Simulation summary

* PbYbF5 (C2/c): r2SCAN magnetization 0.12 T
* TaNi2Se3 (P21/m): r²SCAN+rVV10 ⟨V_Bader⟩(Ni) 11.9 Å3, ⟨V_Bader⟩(Ta) 13.1 Å3, ⟨V_Bader⟩(Se) 26.1 Å3
* YbCd3O4 (Cmmm): r2SCAN width of the hyperbolic frequency range 0.00 eV, mean imaginary dielectric constant ε₂ due to interband transitions at wavelengths of 800 to 2500 nm 1.7
* MgMn3O(PO4)3 (P21/m): r²SCAN+U magnetization M 0.00 Bohr magnetons per atom
* TiPdZn (Ama2): r2SCAN formation energy from the elements -0.50 eV/atom
* Ta2MnAl3 (R-3m): r2SCAN g(EF) 0.50 per eV per atom
* La7Fe4C9 (C2/m): r2SCAN (ρλ)_max (worst transport axis) 132 ×10⁻¹⁶ Ω m²
* MgMnO2 (Fd-3m): r²SCAN+U magnesium electric field gradient (Vzz) -0.36 ×10²¹ V/m², Mg-site field-gradient asymmetry parameter 0.11, absolute value of eQV_zz/h at the magnesium nucleus 1.75 MHz, highest ν_NQR(Mg) 0.524 MHz, manganese electric field gradient (Vzz) 0.95 ×10²¹ V/m², Mn-site field-gradient asymmetry parameter 0.04
* Mo3Al2Si4 (C2): r2SCAN elastic tensor component C44 141 GPa, elastic tensor component C55 127 GPa, elastic tensor component C66 162 GPa, elastic tensor component C15 2.7 GPa, elastic tensor component C25 -1.1 GPa, elastic tensor component C35 2.1 GPa
* Sc6SbSe3 (P21/m): r2SCAN 4p-projected electron count per Se site in the occupied bands 4.7, occupied Se 4p band centre relative to EF -5.06 eV
* TlCaTeBr (R3m): r²SCAN+rVV10 shifted to the HSE06 gap absorption threshold for vertical transitions at α = 1 μm⁻¹ 3.18 eV, computed onset–gap separation (E_onset − E_gap) 0.37 eV, absorption threshold for vertical transitions at α = 10 μm⁻¹ 3.51 eV, α_dir(589 nm) 0.00 per μm, ideal solar cell efficiency η (thickness L = 0.5 μm, direct absorption) 3.1 %
* Cs2NaNpF6 (Fm-3m): r²SCAN+U magnetization 0.24 T
* BiInSn2Te4 (I-4m2): r²SCAN+rVV10 6s-projected electron count per Bi site in the occupied bands 1.9, occupied Bi 6s band centre relative to EF -11.35 eV, 6p-projected electron count per Bi site in the occupied bands 2.8, occupied Bi 6p band centre relative to EF -3.57 eV, 5s-projected electron count per In site in the occupied bands 1.6, occupied In 5s band centre relative to EF -4.12 eV
* Au4AlSn (C2/m): r2SCAN ε2 at 3 eV excluding the intraband (Drude) term 11, ε2 at 5 eV excluding the intraband (Drude) term 4.6
* ScFe2P2 (I4/mmm): r2SCAN average Bader charge of Sc 1.63 e, average Bader charge of Fe 0.02 e, average Bader charge of P -0.83 e
* ScTiCo4 (F-43m): r2SCAN mean Co spin moment together with the spin it induces in its surroundings 0.98 μ_B
* KIn(CO3)2 (R-3): r2SCAN effective mass of holes in the a–b plane 3.9 mₑ, hole effective mass along the c axis 43 mₑ
* K2PtS2 (Immm): r2SCAN potassium electric field gradient (Vzz) 1.25 ×10²¹ V/m², K-site field-gradient asymmetry parameter 0.79, absolute value of eQV_zz/h at the potassium nucleus 1.82 MHz, highest ν_NQR(K) 1.00 MHz, sulfur electric field gradient (Vzz) -10.5 ×10²¹ V/m², S-site field-gradient asymmetry parameter 0.60
* Ba4B2ON4 (Cmce): HSE06 computed energy gap 4.00 eV
* Sr2Ag2SeSF2 (P4mm): r²SCAN shifted to the HSE06 gap long-wavelength index of refraction 2.25, ε_inf 5.06, n(589 nm) 2.44, long-wavelength refractive-index anisotropy 0.009, Δn(589 nm) 0.111, absorption threshold for vertical transitions at α = 1 μm⁻¹ 2.18 eV
* (C4H4N2)(C6H2O2F4) (P-1): r²SCAN+rVV10 mh* (∥ a) 3.3 mₑ
* Cu2NiSiO5 (C2/m): r²SCAN+U modulus of rigidity 49.6 GPa, Young's modulus (Y) 132 GPa, Poisson ratio (ν) 0.33, crystal density 4.82 g/cm³, bulk modulus 123 GPa, Ranganathan–Ostoja-Starzewski anisotropy index 1.4
* AgAu6Zn2 (P-62m): r2SCAN unscreened plasma frequency 6.73 eV, rms electron group velocity at EF 10.1 ×10⁵ m/s, ρλ 12.1 ×10⁻¹⁶ Ω m², smallest principal plasma frequency 6.56 eV, largest principal value of ωp 7.05 eV, product of bulk resistivity and mean free path (ρ0λ) along the optimal axis 9.88 ×10⁻¹⁶ Ω m²
* LaAgSe2 (Pm): r²SCAN+rVV10 me* 0.42 mₑ
* Rb2Pu2O5 (P4/mmm): r2SCAN magnitude of the Pu spin magnetic moment with spin-orbit coupling 3.29 μ_B
* Sc2NbRu5Si2 (P4/mbm): r2SCAN (ρλ)_max (worst transport axis) 39.9 ×10⁻¹⁶ Ω m²
* SrNp(PO4)2 (Cmce): r2SCAN formation energy from the elements -3.06 eV/atom
* quadruple perovskite EuCu3Mn4O12: r²SCAN+U real part ε1 of the complex permittivity for 633 nm light 6.6, Im(ε) at 633 nm 3.9
* Ti2Pd3Pt (Cmmm): r2SCAN shortest Ti–Pd distance 2.71 angstrom, shortest Ti–Pt distance 2.72 angstrom, smallest palladium–palladium separation d_min 2.74 angstrom
* C19H16N2O (P-1): r²SCAN+rVV10 shortest C–H distance 1.08 angstrom, shortest C–N distance 1.15 angstrom, shortest C–O distance 1.23 angstrom, smallest carbon–carbon separation d_min 1.34 angstrom
* Tl5LaCl8 (I-4): r²SCAN+rVV10 computed SOC-corrected minimum direct gap 3.51 eV
* Ba2ScPuS6 (P21/c): r²SCAN+rVV10 volume per atom 25.5 Å^3/atom